Formula; Space group; observed; Theory; Remark; Result
Ba2CoSbO6; C2/m; -; r²SCAN+U; -; "first-order pressure coefficient of the electronic gap 13.9 meV/GPa; calculated band-gap deformation potential dE_g/d ln V -1.65 eV; calculated volume deformation potential of the minimum direct band gap -1.66 eV; d ln M/d ln V 0.02; incompressibility K 118 GPa"
DyVO3; P21/c; -; r²SCAN+U; "4f levels left out; 4f moments left out"; "first-order pressure coefficient of the electronic gap -4.8 meV/GPa; calculated band-gap deformation potential dE_g/d ln V 0.98 eV; calculated volume deformation potential of the minimum direct band gap 0.76 eV; d ln M/d ln V 0.27; incompressibility K 202 GPa"
calcium tungstate; P2/c; CaWO4 (scheelite, I41/a): pressure slope of the gap = -2.1 meV/GPa (direct gap); r²SCAN; -; "first-order pressure coefficient of the electronic gap -48.2 meV/GPa; calculated band-gap deformation potential dE_g/d ln V 3.04 eV; calculated volume deformation potential of the minimum direct band gap 2.15 eV"
TbVO3; P21/c; -; r²SCAN+U; "4f levels left out; 4f moments left out"; "first-order pressure coefficient of the electronic gap -4.8 meV/GPa; calculated band-gap deformation potential dE_g/d ln V 0.96 eV; calculated volume deformation potential of the minimum direct band gap 0.78 eV; d ln M/d ln V 0.27; incompressibility K 201 GPa"
AgZn3F8; Cm; -; r²SCAN; -; "first-order pressure coefficient of the electronic gap -21.6 meV/GPa; calculated volume deformation potential of the minimum direct band gap 1.42 eV; d ln M/d ln V -0.05; incompressibility K 43.6 GPa"
GaNbO4; I-4; -; r²SCAN+rVV10; -; "first-order pressure coefficient of the electronic gap 84.9 meV/GPa; calculated band-gap deformation potential dE_g/d ln V -0.42 eV; incompressibility K 4.9 GPa"